Formula, Space group, System, Method, Remark, Result
RbCaVCl6, P312, "neutral Ca_i, supercell size: 27 atoms", DFT (PBEsol), -, total spin magnetic moment of the cell 8 μB; largest local magnetic moment (spin contribution) 2.127 μB
KScSeTe, R3m, "neutral Sc_K, supercell size: 28 atoms", r2SCAN meta-GGA, -, total spin magnetic moment of the cell 1.997 μB; largest local magnetic moment (spin contribution) 0.663 μB
Y2V2O7, Fd-3m, "Pd_V, sublattice concentration 1/8", HSE12s, -, total spin magnetic moment of the cell 7 μB; largest local magnetic moment (spin contribution) 0.898 μB
anatase titanium dioxide, I41/amd, "P_Ti, sublattice concentration 1/10", r2SCAN meta-GGA, doubtful, total spin magnetic moment of the cell 0.181 μB; largest local magnetic moment (spin contribution) 0.041 μB
SrV2O5, P21/m, "Na_Sr, sublattice concentration 1/4", r2SCAN meta-GGA, doubtful, total spin magnetic moment of the cell 0.011 μB; largest local magnetic moment (spin contribution) 0.760 μB
α-TeO2, P41212, "Li substituting for Te, 6.25% Li", TASK, -, total spin magnetic moment of the cell 0.996 μB; largest local magnetic moment (spin contribution) 0.189 μB
CsCdZn3As3, Pmm2, "neutral Zn_i, supercell size: 32 atoms", TM, doubtful, total spin magnetic moment of the cell 0.296 μB; largest local magnetic moment (spin contribution) 0.053 μB
Al2O3, P63/mmc, "neutral Al vacancy (5-fold site), 40-atom cell", r2SCAN+D3(BJ), -, total spin magnetic moment of the cell 3 μB; largest local magnetic moment (spin contribution) 0.459 μB
Ca2BeN2, I4/mmm, "C_N, sublattice concentration 1/10", optB88-vdW+SOC, "doubtful: the moment doesn't fit the electron count, so bands are partly filled on this k-mesh", total spin magnetic moment of the cell 0.883 μB; largest local magnetic moment (spin contribution) 0.238 μB; magnitude of the largest atomic orbital magnetic moment 0.001 μB
α-nickel molybdate, -, "Na_Mo (site 2 of 2), sublattice concentration 1/4", DFT (PBEsol), -, total spin magnetic moment of the cell 7.004 μB; largest local magnetic moment (spin contribution) 1.519 μB
Sc2I3, C2/m, "Ti substituting for Sc (4-fold site), 25% Ti", r2SCAN+D3(BJ), -, total spin magnetic moment of the cell 1 μB; largest local magnetic moment (spin contribution) 0.957 μB
Mo2Se3Te, P-6m2, "Br substituting for Te, 1 in 6", r2SCAN+D3(BJ), doubtful, total spin magnetic moment of the cell 0.248 μB; largest local magnetic moment (spin contribution) 0.052 μB
cubic barium zirconate, -, "P_O, sublattice concentration 1/24", r2SCAN+D3(BJ)-ATM, -, total spin magnetic moment of the cell 1 μB; largest local magnetic moment (spin contribution) 0.466 μB
CrAl, Pnma, "neutral Cr vacancy (next to 8 Al and 6 Cr), 32-atom cell", r2SCAN meta-GGA, "doubtful: the moment doesn't fit the electron count, so bands are partly filled on this k-mesh", total spin magnetic moment of the cell 5.833 μB; largest local magnetic moment (spin contribution) 3.006 μB
Ac2MnNiO6, C2/m, "neutral Ni_Mn, supercell size: 40 atoms", DFT (PBEsol), "doubtful: the moment doesn't fit the electron count, so bands are partly filled on this k-mesh", total spin magnetic moment of the cell 15.67 μB; largest local magnetic moment (spin contribution) 2.687 μB
GdVO4, I41/amd, "Sc substituting for Gd, 1 in 6", r2SCAN meta-GGA, -, total spin magnetic moment of the cell 35 μB; largest local magnetic moment (spin contribution) 6.876 μB
YPdAs, P31m, "neutral V_As (next to 3 Pd and 6 Y), supercell size: 27 atoms", r2SCAN meta-GGA, "doubtful: the moment doesn't fit the electron count, so bands are partly filled on this k-mesh", total spin magnetic moment of the cell 0.549 μB; largest local magnetic moment (spin contribution) 0.034 μB
BaPdS2, Cmcm, "Sb_S, sublattice concentration 1/16", TASK, -, total spin magnetic moment of the cell 0.999 μB; largest local magnetic moment (spin contribution) 0.339 μB
Cu2GaAlS4, I-42m, "Cl_S, sublattice concentration 1/16", DFT-LDA, doubtful, total spin magnetic moment of the cell 0.091 μB; largest local magnetic moment (spin contribution) 0.043 μB
Cd4S3Te, Pm, "Tl substituting for Cd (site 2 of 4), 1 in 16", r2SCAN+D4, -, total spin magnetic moment of the cell 0.926 μB; largest local magnetic moment (spin contribution) 0.189 μB
InAl3P2Sb2, P3m1, "neutral V_Al (next to 4 Sb), supercell size: 32 atoms", TM, "doubtful: the moment doesn't fit the electron count, so bands are partly filled on this k-mesh", total spin magnetic moment of the cell 0.595 μB; largest local magnetic moment (spin contribution) 0.046 μB
Hf2Ti3N4, P-3m1, "Mn substituting for Ti (3-fold site), 1 in 12", DFT (PBEsol), doubtful, total spin magnetic moment of the cell 1.629 μB
sodalite-type Cd4Al6O12S, -, "neutral V_Al, supercell size: 46 atoms", r2SCAN+D4, -, total spin magnetic moment of the cell 3 μB; largest local magnetic moment (spin contribution) 0.602 μB
NaTl2MnCl6, I4/m, "Pb_Na, sublattice concentration 1/5", DFT (PBEsol), -, total spin magnetic moment of the cell 21 μB; largest local magnetic moment (spin contribution) 3.744 μB